r2SCAN gives Ca1 O3 Ti1 [P21/c] a rms displacement at 298 K (O, a) of 0.083 Å, a rms displacement at 298 K (O, b) of 0.088 Å and a rms displacement at 298 K (O, c) of 0.096 Å.
r²SCAN+U gives Ba2 La2 Ni1 O12 Te2 [R-3] a net magnetic moment of 0.00 μB per atom.
r2SCAN gives S1 Se2 Te1 Zn4 [I-42m] a rms displacement at 298 K (Zn, c) of 0.111 Å, a rms displacement at 298 K (Zn, perpendicular to c) of 0.111 Å, a rms displacement at 298 K (Te, c) of 0.096 Å, a rms displacement at 298 K (Te, perpendicular to c) of 0.094 Å, a rms displacement at 298 K (Se, c) of 0.094 Å and a rms displacement at 298 K (Se, perpendicular to c) of 0.094 Å.
r²SCAN+rVV10 and r²SCAN predicts that GaAlSe3 [Cc] has a strongest infrared line of 407 cm-1, a strongest infrared line's intensity of 255 km/mol, a total infrared intensity of 1399 km/mol and a highest polar longitudinal frequency of 430 cm-1.
HSE06 + SOC predicts that holes in Cs2PdI2Br4 [I4/mmm] has a Seebeck coefficient at 600 K (doping 1e+18 per cm³) of 651 μV/K, a Seebeck coefficient at 600 K (doping 1e+19 per cm³) of 454 μV/K, a Seebeck coefficient at 600 K (doping 1e+20 per cm³) of 267 μV/K and a Seebeck coefficient at 600 K (doping 1e+21 per cm³) of 111 μV/K.
r²SCAN+rVV10 and r²SCAN predicts that Ge3 Se4 Sr1 [Pm] has an electron Frohlich coupling of 0.779, an electron polaron binding of 14 meV, an electron polaron mass of 0.35 m_e, a hole Frohlich coupling of 0.872, a hole polaron binding of 16 meV and a hole polaron mass of 0.46 m_e.
r2SCAN predicts that As2 O8 Zn3 [P21/c] has a rms displacement along one axis at 0 K (Zn) of 0.045 Å, a rms displacement along one axis at 0 K (As) of 0.037 Å and a rms displacement along one axis at 0 K (O) of 0.061 Å.
r²SCAN+U gives Fe2 Mg3 O7 [Cmc21] a nearest neighbours (Fe–O) of 1.84 Å and a nearest neighbours (Mg–O) of 2.01 Å.
r2SCAN gives Cd1 Cu1 Ga1 S3 [Cm] (at 300 K) a lattice thermal conductivity (a) of 5.7 W/(m K), a lattice thermal conductivity (b) of 7.2 W/(m K) and a lattice thermal conductivity (c) of 5.5 W/(m K).
r2SCAN predicts that Nd2 O4 Se1 Si1 [Pbcm] has a rms displacement along one axis at 298 K (Nd) of 0.077 Å, a rms displacement along one axis at 298 K (Si) of 0.062 Å, a rms displacement along one axis at 298 K (O) of 0.078 Å and a rms displacement along one axis at 298 K (Se) of 0.095 Å.
r2SCAN predicts that Ba1 Cu1 Dy2 O5 [Pnma] (at 600 K) has a lattice thermal conductivity within one 100 nm grain (a) of 1.9 W/(m K), a lattice thermal conductivity within one 100 nm grain (b) of 2.2 W/(m K) and a lattice thermal conductivity within one 100 nm grain (c) of 1.6 W/(m K).
r²SCAN + SOC predicts that Bi2 S8 Sn5 [P-3m1] (remark: The undoped crystal's own electrons and holes change the coefficient by 10 μV/K or more up to 10²⁰ per cm³ at 300 K, up to 10²⁰ at 600 K and up to 10²⁰ at 900 K, and the second set's often at heavier doping and lower temperature too. Those values hang on the overlap, and on giving electrons and holes the same relaxation time. r2SCAN can close a real gap. HSE06 gives these bands no gap) has a undoped Seebeck coefficient with scattering by density of states (300 K) of 2 μV/K, a undoped Seebeck coefficient with scattering by density of states (600 K) of -13 μV/K and a undoped Seebeck coefficient with scattering by density of states (900 K) of -15 μV/K.